Formula	Symmetry	Case	Method	Remark	Result
InPd2	Pnma	-	PBEsol + Boltzmann transport	the same calculation in r2SCAN missed its lab check	phonon-limited electrical resistivity along a at 373 K 32.2 μΩ cm; ρph along the b axis at 373 K 13.2 μΩ cm; phonon-limited electrical resistivity along c at 373 K 9.14 μΩ cm; orientationally averaged phonon-limited resistivity at 373 K 13.9 μΩ cm
gaseous SiHCl2Br	-	name: bromodichlorosilane	binary-encounter-Bethe (BEB) theory on Hartree-Fock orbitals with an ωB97M-V threshold	this method missed its lab check	peak value of the total electron ionisation cross-section Q_ion 12.6 Å²
single Na atom adsorbed on clean TaC(100)	-	-	r2SCAN+rVV10	the program warned about an electronic state	shortest interatomic distance to C at the top of the lowest hopping barrier 2.87 Å; perpendicular height at the transition state for the most favourable hop, referenced to the clean surface's highest atom 2.52 Å; Bader charge at the transition state for the most favourable hop 0.74 e; absolute Hirshfeld spin moment of the adatom at the saddle point of the easiest hop 0.00 μ_B
hydroxyl-covered α-Al2O3(0001) surface bearing 15.3 bridging OH groups nm⁻²	-	reaction O-AlBr2* + H2O → O-AlBr(OH)* + HBr (co-reactant's ligand exchange; following O-H* + AlBr3 → O-AlBr2* + HBr; the grafted Al is bonded to one O and two OH of the surface), 1.37 nm² surface cell	rev-vdW-DF2//r2SCAN+rVV10	r2SCAN+rVV10 missed its lab check on barriers; a lower path may exist; the saddle may be that of another motion	activation energy from the adsorbed state 0.49 eV; apparent activation energy (TS relative to the separated reactants) -0.20 eV; reverse barrier (from the adsorbed state) 0.28 eV
SrTiO3 (amorphous)	-	reaction Ti-O + HCl → Ti-Cl + H-O of one molecule with one Ti-O bond, at one 1.8 Å bond picked for a low transition state, with the attacked Ti bonded to 5 O, and the leaving O to 2 Ti and 1 Sr at angles of 95° and 143° to the bond, before the molecule comes	r2SCAN+rVV10	a learned potential made the glass	net atomic charge on the attacked Ti (Bader) 2.25 e; AIM charge on the departing oxygen atom -1.20 e
clean AlAs(001)-c(4×4)β	-	reaction HCl(g) → Cl* + H* (dissociative adsorption) at the two atoms of one dimer (bare As and bare As), the dimer is the middle one of its block, 1.28 nm² cell	r2SCAN+rVV10	-	ΔE_ZPE for the forward barrier from the adsorbed state -0.03 eV; ΔZPE (separated reactants → transition state) -0.01 eV; zero-point energy correction to the adsorption energy before reaction 0.02 eV; ZPE correction to the reaction energy, separated reactants to product 0.04 eV
Ru(0001), with a quarter layer of O in hcp hollows (2×2)	-	band of the symmetric N-C stretch of CH3 bonded to N (4 modes per cell) at the reacting site after the step Ti(NMe2)4 → Ti(NMe2)3* + NMe2*, 1.0 nm² cell	rev-vdW-DF2	the product may have lower forms	bond length averaged over the stretching bonds 1.462 Å
interfacial Si dangling bond (O₂Si back-bonds) at the Si(111)/SiO2 interface	-	1.4 Å into the amorphous SiO2 from interface 1, total charge 0, reaction: Si• + H2O → Si-OH + H	r2SCAN + transition-state theory with a kT/h prefactor	one path at one site in one model; the bonds that change differ from those named; the released atom ends up bonded, not free; an end point may not be fully relaxed; only one step of a longer route, starting from an intermediate; not checked against measurements	base-10 logarithm of the reverse rate constant (s⁻¹) including zero-point energy at 125 °C 5.9; base-10 logarithm of the reverse rate constant (s⁻¹) including zero-point energy at 400 °C 9.0
the first transition state in the aqueous cleavage of the Si-H bond of Si(OH)3-H by OH⁻ with N(CH3)4⁺	-	3 further explicit waters, etchant at 1 mol/L, its parts already together, associative path; at this point: Si-O forms	ωB97M-V/SMD//B3LYP-D4	-	Wiberg index of the scissile Si–H bond to the leaving group 0.82; IAO atomic charge at the Si centre 1.64 e; intrinsic atomic orbital (IAO) charge of the departing hydrogen -0.24 e; Wiberg bond index of the forming Si–O bond 0.20
gallium dangling bond bonded to three N with Si substituted for the gallium atom, near the interface of SiO2 on the polar faces of Al0.25Ga0.75N	-	in the Al0.25Ga0.75N layer, 0.5 Å from its metal-polar (0001) boundary with SiO2 (interface 1)	HSE06	one site in one model; this method missed its lab check	thermodynamic charge transition level ε(+1/0) referenced to the Al0.25Ga0.75N valence band maximum 2.88 eV
excess chlorine atom in a-W36Si14N50	-	in one cell, at the most stable site, with nearby atoms Si 2.12, W 2.53, W 3.14 Å away, without zero-point energy	RPBE on rescaled r2SCAN geometries	not checked against measurements; a site's energy may be too low, if the glass itself settled; a cell of the glass isn't fully settled; a most stable site has a host atom moved to another place, and a lower one may have been missed; a learned potential made the glass	dissolution energy per atom from gaseous Cl2 at the most stable site -0.37 eV
HfSiO4 (amorphous)	-	reaction Si-O + NH3 → Si-NH2 + H-O of one molecule with one Si-O bond, one site chosen for a low-lying TS, d(Si–O) = 1.6 Å, ∠Si–O–Si = 130°, 4 O on the attacked Si, 2 Si on the leaving O	PBE0-D3(BJ) on r2SCAN+rVV10 geometries	a learned potential made the glass; the attacked bond doesn't fully break	theoretical HOMO–LUMO gap of the transition-state cell at Γ 6.81 eV; theoretical Γ-point electronic gap of the cell in the reaction's final state 6.45 eV
Ga-Zn-O in the amorphous phase (Ga:Zn at. ratio 5:1)	-	O atom (bonded to 3 Ga; 3.08 Å from the defect) at interstitial H (charge -1; as H on metal; nearest metals Ga at 1.6 Å, Ga at 2.1 Å, Ga at 2.5 Å, Ga at 3.0 Å and Ga at 3.7 Å)	LAK on r2SCAN geometries	such values missed their lab check; a learned potential made the glass; usually not the lowest form at this charge; includes a lasting rearrangement of the glass	electric quadrupole coupling constant C_Q of the O-17 nucleus 5.55 MHz
amorphous GeSe2	-	reaction Se-Se + HBr → Se-Br + H-Se of one molecule with one Se-Se bond, at one 2.34 Å bond picked for a low transition state and for a low product, with the attacked Se bonded to 1 Se and 1 Ge, and the leaving Se to 1 Se and 1 Ge at an angle of 101° to the bond	r2SCAN+rVV10	a learned potential made the glass; other bonds change too; the highest of 2 saddles; counted from a lower form of the glass	zero-point correction to ETS, with the free gas and the empty glass as reference -0.01 eV
Al at the symmetric Σ9 (114)[1-10] tilt GB in W (bcc)	-	on W sites, solute coverage 1.17 atoms/nm²	r2SCAN	-	closest Al-W approach 2.60 Å; Q_Bader of solute Al 1.60 e; grain boundary expansion relative to the clean boundary, measured along the boundary normal -0.05 Å
Si3H8* → SiH3SiHSiH3* + H* on Si-terminated Mo3Si(110) with 8.9 Si/nm² preadsorbed	-	surface cell area 1.35 nm²	rev-vdW-DF2	this method missed its lab check on clean surfaces' barriers; the barrier may be too low, as DFT didn't follow the whole path; it binds differently on the clean surface	change in apparent activation energy relative to the clean surface, both measured from the gas phase 1.39 eV